Calculated properties

| crystal | space group | theory | result |
|---|---|---|---|
| intermetallic Y2Mg3Au4 | P-3m1 | r2SCAN | Au–Au nearest-neighbor distance 2.77 Å; shortest Mg–Au bond length 2.78 Å; shortest Y–Au bond length 2.95 Å |
| silver gallium bromide (Ag5GaBr8) | I-4m2 | r2SCAN+rVV10 | shortest Ga–Br bond length 2.35 Å; shortest Ag–Br bond length 2.58 Å |